Calculated properties

Rb₂NaTlTe₄ (P6̄m2)
functional: r2SCAN+rVV10
volume: 41.6 Å^3/atom

NaReO4 (P-43m)
functional: DFT (PBE)
volume: 17.6 Å^3/atom

Cd₂VCl₆ (R3̄)
functional: DFT (PBE)
volume: 28.5 Å^3/atom

MgO₂ (Pnnm)
functional: r2SCAN+rVV10
volume: 9.5 Å^3/atom